Calculated properties

| crystal | space group | case | functional | result |
|---|---|---|---|---|
| tetragonal Sc$_9$ZrIn$_2$ | P4/mmm | Hf-for-Sc substitution (site 2 of 4), x_Hf = 5.56% | mBEEF | density of states N(E) averaged over approximately E$_F$ ± 0.4 eV 1.234 states/eV per atom |
| hexagonal Ti$_6$ZnTe$_2$ | P-62m | neutral Ti monovacancy (11-fold site), cell size N$_{atoms}$ = 27 | r2SCAN | density of states N(E) averaged over approximately E$_F$ ± 0.4 eV 0.744 states/eV per atom |
| trigonal Ca$_2$Zn$_6$Si$_3$ | P31m | - | SG4 | density of states N(E) averaged over approximately E$_F$ ± 0.4 eV 0.237 states/eV per atom |
| hexagonal MgCu$_2$ | P6$_3$/mmc | - | r2SCAN | density of states N(E) averaged over approximately E$_F$ ± 0.4 eV 0.358 states/eV per atom |
| hexagonal Ta$_2$V$_3$Sn | P6$_3$/mmc | - | LDA | density of states N(E) averaged over approximately E$_F$ ± 0.4 eV 1.138 states/eV per atom |
| tetragonal CrZn$_8$ | I4/mmm | - | LDA | density of states N(E) averaged over approximately E$_F$ ± 0.4 eV 0.342 states/eV per atom; spin polarization near E$_F$ 2.01 %; maximum site-projected spin moment 3.053 Bohr magnetons |
| hexagonal Zr$_6$MnSi$_2$ | P-62m | - | r2SCAN+rVV10 | density of states N(E) averaged over approximately E$_F$ ± 0.4 eV 0.997 states/eV per atom |
| Ti5Cu | Cmmm | Li substituting for Cu, 1 in 6 | r2SCAN+rVV10 | density of states N(E) averaged over approximately E$_F$ ± 0.4 eV 1.359 states/eV per atom |
| hexagonal Hf$_6$RuAl$_2$ | P-62m | neutral antisite Ru on the Hf sublattice (13-fold site), cell size N$_{atoms}$ = 27 | MS-PBEl | density of states N(E) averaged over approximately E$_F$ ± 0.4 eV 0.884 states/eV per atom |
| triclinic TiSnPt$_2$Se$_8$ | P-1 | Nb-for-Pt substitution, site fraction 1/4 | LDA | density of states N(E) averaged over approximately E$_F$ ± 0.4 eV 0.287 states/eV per atom |
| Mg3AgZn8 | P3m1 | neutral Zn vacancy (site 2 of 4), 36-atom cell | BEEF-vdW | density of states N(E) averaged over approximately E$_F$ ± 0.4 eV 0.270 states/eV per atom |
| monoclinic Hf$_4$W$_2$Al$_5$Sn | C2 | intermediate defect pair | r2SCAN | density of states N(E) averaged over approximately E$_F$ ± 0.4 eV 0.534 states/eV per atom; energy of the pair relative to the two isolated defects -0.058 eV |